Calculated properties

| Formula | Space group | System | Functional | Remark | Result |
|---|---|---|---|---|---|
| rutile tin dioxide | - | substitutional yttrium on the tin site (YSn), charge 0, spin 1/2, about Cs symmetry, nucleus: Sn with 6 O at 2.03 to 2.08 Å, 4.96 Å from the atom with the most spin, mean of 2 alike | DD-PBE0 on HSE06 geometries | the isotropic part lacks core polarization | isotropic ¹¹⁹Sn hyperfine coupling constant A_iso 12.3 MHz; axial component b of the tin-119 hyperfine tensor (A∥ = A_iso + 2b) -0.71 MHz |
| adsorbate-free Ir (111) facet | - | Al atom (in C2H6Al; bonded to 2 C, and to 3 Ir of the surface) of the adsorbed product of the step AlHMe2 → AlMe2* + H*, coverage 0.98 per nm² | RPBE ΔSCF on r²SCAN+rVV10 geometries | its lab check passed, but had no case like this; its calibration, in a metal, may not carry over; the product may have lower forms | Al 2p3/2 binding energy (referenced to the Fermi level, calibrated to one measured line) 72.62 eV |
| gaseous Mn(NH2)(CO)3 | - | name: amidotricarbonylmanganese | PBE0-D3(BJ)//ωB97X-D3(BJ) | not checked against measurements; a ground state's spin is unsure | IE_ad 7.13 eV |
| Ti(0001) at zero adsorbate coverage | - | etch step CH3Cl(g) → CH3 (on 3 Ti) + Cl (on 3 Ti) (CH3Cl breaking its C-Cl bond), 1.19 nm² cell | RPBE//r²SCAN+rVV10 | not checked against measurements; its electronic state is in doubt; r2SCAN+rVV10's magnetism here may be an artefact; the saddle may be that of another motion | activation barrier relative to the adsorbed state 0.02 eV; transition state energy with respect to the separated reactants -0.06 eV; reverse activation energy 3.23 eV |
| Ti-site P in amorphous Ti₄₇N₃₃O₂₀ | - | mean over sites | r2SCAN meta-GGA | not checked against measurements; a learned potential made the glass; only 1 site gave a value; sites were chosen for an easy hop of the host's atom | defect-pair binding energy with a neighbouring V_Ti (positive: attractive, negative: repulsive) -0.21 eV; relative activation energy for vacancy hopping vs Ti (barrier difference less binding) 0.62 eV |
| amorphous Al2O3 on amorphous InGaZnO4 | - | added N atom (bonded to 1 Ga at 1.87 Å, 1 Al at 1.98 Å and 2 In at 2.09 to 2.20 Å; 0.6 Å into the amorphous InGaZnO4 from the interface) at an O vacancy with 2 N in place of 2 O beside it (charge +2; 0.8 Å into the amorphous InGaZnO4 from the interface) in a stack | r²SCAN ΔSCF on HSE06 geometries | atoms' shifts narrowly missed their lab check; one small model of the interface; includes a wider rearrangement of the stack | N 1s core-level binding energy referenced to the a-InGaZnO₄ VBM (calibrated against one experimental line) 394.41 eV |
| third transition state in the aqueous cleavage of the Si-H bond of SiH2(OH)-H by F⁻ | - | 3 further explicit waters, etchant at 1 mol/L, associative path; at this point: H transfer | ωB97M-V/SMD//B3LYP-D4 | - | IAO charge on the central Si atom 1.45 e; IAO atomic charge on the departing H atom -0.62 e |
| dimolybdenum carbide (Mo₂C) | Pbcn | vacancy-assisted chromium migration, on Mo's site, paired with a vacancy of Mo, axes a < c < b | optB86b-vdW on r²SCAN geometries | - | m_Cr at the TS 1.11 μB |
| α-cristobalite SiO2(101) with 4.9 F per nm² | - | ligand transfer F* + B(CH3)3 → CH3* + BF(CH3)2, which hands CH3 to a top Si atom (originally bonded to 3 O and 1 F), 1.63 nm² cell | r²SCAN+rVV10 | not checked against measurements | adsorption energy before reaction (negative if bound) -0.32 eV; reaction energy from the separated reactants to the separated products -0.22 eV; ΔE from separated reactants to adsorbed products, prior to desorption -0.58 eV; energy of the desorbed gaseous product relative to its adsorbed state 0.36 eV |
| Hf | P63/mmc | C trapped at a vacancy, C next to 6 Hf | r2SCAN meta-GGA | rough, from a coarse k-mesh | trace of the relaxation volume tensor -1.1 Å^3 |
| gaseous AlMe2(O2CH) | - | name: (formato)dimethylaluminium | binary-encounter-Bethe (BEB) theory on G0W0 levels//ωB97X-D3(BJ) | not checked against measurements | total ionisation cross section σ_ion for 100 eV electrons 13.8 Å²; total ionisation cross section σ_ion for 200 eV electrons 11.1 Å²; total ionisation cross section σ_ion for 500 eV electrons 6.60 Å²; total ionisation cross section σ_ion for 1000 eV electrons 4.02 Å² |
| the aqueous cleavage of the Si-Si bond of SiH(SiH3)F-SiH3 (a cluster model of silicon) by OH⁻ with N(CH3)4⁺ | - | 3 further explicit waters, etchant at 1 mol/L, its parts already together, associative path | LC-ωPBE-D3(BJ)/SMD//B3LYP-D4 | this method missed its lab check | ΔG of the reactant complex vs. separated reactants (25 °C) 31.7 kJ mol⁻¹; ΔG of the adduct intermediate with respect to the separate reactants at 25 °C -22.3 kJ mol⁻¹; ΔG‡ measured from the separated reactants at 25 °C (TS2: Si–Si scission and H transfer) 23.1 kJ mol⁻¹; product-complex free energy at 25 °C, referenced to the free reactants -106.5 kJ mol⁻¹ |
| reactant complex of the gas-phase abstraction Ru(MeCp)2 + OH → Ru(cyclo[C(CH2)CHCHCHCH])(MeCp) + H2O | - | doublet | ωB97M-V//ωB97X-D3(BJ) | not checked against measurements | enthalpy relative to the separated reactants at 298 K -19.7 kJ mol⁻¹ |
| h-BN | P63/mmc | B on N's site, net spin 1 μB at charge +1 and 0 μB at charge 0 | DD-r²SCAN | - | (0/+1) level relative to the valence band maximum 1.05 eV; (0/+1) level's depth below the conduction band minimum 5.69 eV |
| (0001)-oriented α-Al₂O₃ with a hydroxylated surface (15.3 bridging OH sites/nm²) | - | gain peak (mostly the twist of CH2 bonded to two C; the higher in wavenumber of 2 such) in the infrared difference spectrum (after less before, reacting groups only, field normal to the surface, 20 cm-1 line width) of the step Ru(chd)(CO)3 → Ru(chd)(CO)2* + CO (chd = 1,3-cyclohexadiene), 1.4 nm² cell | r²SCAN+rVV10 | not checked against measurements; the product may have lower forms | infrared intensity per cell of a single line as high as the gain peak 1.5 km/mol |
| interstitial O near the interface of SiO2 on Si(001) under 1.5% biaxial tension | - | 5.1 Å into the amorphous SiO2 from interface 2, bonded to 1 O + 1 Si at charge 0, bonded to 2 Si at charge -2 | r2SCAN meta-GGA | one site in one model; the defect moves or rebonds away from this site; not converged with the cell's size; its depth differs with its charge; the same calculation in HSE06 missed its lab check | -1/-2 CTL with respect to the VBM of Si 0.41 eV |
| F/Mo(110) at a coverage of 21.5 atoms/nm² | - | recoil ejection of F from the surface, kick along the outward normal to the F atom, which has 1 F-Mo bond to the surface and is outermost, 0.84 nm² cell at 0 K, one trajectory after a recoil of 5.745 eV | r²SCAN molecular dynamics | - | atomic-sphere magnetic moment of the F at t = 7.48 fs 0.03 μB; atomic-sphere magnetic moment of the F at t = 17.17 fs 0.27 μB; atomic-sphere magnetic moment of the F at t = 30.45 fs 0.45 μB; atomic-sphere magnetic moment of the F at t = 44.56 fs 0.54 μB |
| amorphous oxide of In and Ga in the atomic ratio 3:1 | - | O atom (of a hydroxyl; neighbours Ga at 2.00 Å (which has 6 O), In at 2.14 Å (6 O); H at 0.979 Å; 0.98 Å from the defect) at interstitial H (charge +1; as a hydroxyl; nearest metals Ga at 2.5 Å, In at 2.5 Å, Ga at 2.7 Å, In at 2.7 Å and Ga at 3.0 Å) | HSE06 ΔSCF on r²SCAN geometries | a learned potential made the glass; includes a lasting rearrangement of the glass; without the cell's charged background, about 0.2 eV higher per unit of positive charge | O 1s core-level binding energy shift relative to the O average in the defect-free film 1.35 eV |
| Ni(CO)₂(a) → Ni(CO)(a) + CO(a) at the Al-terminated NiAl(100) surface | - | - | harmonic transition-state theory on r²SCAN+rVV10//rev-vdW-DF2 | the same calculation in rev-vdW-DF2 missed its lab check on barriers | log10 kf(200 °C) in s⁻¹ 3.3; log10 kf(300 °C) in s⁻¹ 4.9; log10 kf(400 °C) in s⁻¹ 6.1; log10 of the reverse reaction rate per site in s⁻¹ at unit coverages and 300 °C 4.0 |
| monoclinic hafnium oxide | - | substitutional fluorine on the oxygen site next to substitutional niobium on the hafnium site (FO–NbHf), charge 0, spin 1, on the O site with 3 Hf at a mean 2.08 Å, about C1 symmetry, nucleus: F with 2 Hf at 2.12 to 2.23 Å and 1 Nb at 2.22 Å, part of the defect, 2.22 Å from the atom with the most spin | DD-PBE0 on HSE06 geometries | - | Fermi contact hyperfine constant for ¹⁹F -0.83 MHz; anisotropic ¹⁹F hyperfine constant b (A∥ = a + 2b) 10.7 MHz; Voronoi spin population of the atom 0.059 electrons |
| fluorine ingress at the (110) face of tungsten | - | the most weakly bound atom of an adsorbed layer of 10.5 F atoms/nm² (6 per cell), with the others left on the surface, from its most stable site up to 2.15 Å deep to that 2.15 to 4.3 Å deep | r²SCAN+rVV10 on rescaled rev-vdW-DF2 geometries | not checked against measurements; the saddle leads to a state with another adatom moved; not the effective barrier, as the route passes a lower minimum that would trap the atom | energy of the saddle point relative to the starting site, without zero-point energy 1.99 eV |
| diamond-cubic Ge | Fd-3m | As on Ge's site next to a vacancy of Ge, at the measured lattice, charge 0, spin 1/2, about Cs symmetry, nucleus: Ge with 4 Ge at 2.45 to 2.46 Å, 4.18 Å from the atom with the most spin | PBEsol on HSE06 geometries | probably depends on the cell's size; sensitive to the k-mesh | Voronoi spin population of the atom 0.027 electrons |
| thermal NiCp2/O₃ ALD of Ni on Ni(111) | - | doses: 10 Pa for 2 s then 100 Pa for 10 s, with 5 s purges | a mean-field microkinetic model on optB88-vdW//rev-vdW-DF2 (worse than guessing on published processes) | this model missed its lab check; the growth of metal is probably false, as such processes give oxides; the model has no sink for the precursor's carbon, so any that stays limits growth; no sign that the precursor is stable; saturation is unsure, as dense layers rebuild the surface | upper edge of the ALD window within the scanned range of 50 to 400 °C 400 °C |
| bilayer of GaSe-type GaInS2 (S-Ga-In-S from the bottom) sliding from AbbA BaaB to AbbA CbbC stacking | - | sites lettered from the bottom, anions in capitals | r²SCAN+rVV10 | - | lattice parameter fixed to that of the isolated monolayer 3.709 Å |